DFT results

formula, space group, case, theory, result
MnCo3C, Pm-3m, "double counting: fixed, kelvin: 600", "PBEsol+DMFT at 600 K with a fixed double counting, paramagnetic", paramagnet's gap by DMFT 0.0 eV; paramagnet's largest lasting local moment along one axis by DMFT 4.0 μB; largest instantaneous local moment along one axis by DMFT 4.06 μB
LiMnF4, C2/c, -, r2SCAN+U+rVV10, formation energy -2.90 eV/atom
KFeF4, P-6m2, -, r2SCAN with spin-orbit coupling in second variation, orbital moment of the most magnetic atom in r2SCAN 0.010 μB
BiMnO3, P21/c, -, r2SCAN+U, volume 12.3 Å³/atom
KCo2O3, Cc, -, r2SCAN+U+rVV10, net magnetic moment 0.17 μB/atom
CuMg9O10, C2/m, -, r²SCAN, density 3.94 g/cm³; energy above competing phases 28 meV/atom; cohesive energy 5.11 eV/atom
Sr2MnI2F4, I4/mmm, -, r2SCAN+rVV10, density 4.48 g/cm³; energy above competing phases 159 meV/atom; cohesive energy 4.50 eV/atom
Na3Sr3AlP4, P63mc, -, r2SCAN+rVV10, formation energy -1.01 eV/atom
Fe(SO4)F, C2/c, start: r²SCAN, spin-polarised G₀W₀@r2SCAN (with PBEsol+U's spin-orbit coupling added), band gap by G0W0 from r2SCAN with spin-orbit coupling 4.21 eV; splitting of the conduction edge between the spins by G0W0 from r2SCAN with spin-orbit coupling 0.00 eV; margin from the conduction edge up to the lowest empty d level by G0W0 from r2SCAN with spin-orbit coupling 0.00 eV
LiSrAuC4, P1, -, r²SCAN, net magnetic moment 0.00 μB/atom
Ti2Ru4GaAs, P4/mmm, -, r²SCAN, volume 13.8 Å³/atom
K2TiS3, Cmcm, -, r2SCAN+rVV10, net magnetic moment 0.00 μB/atom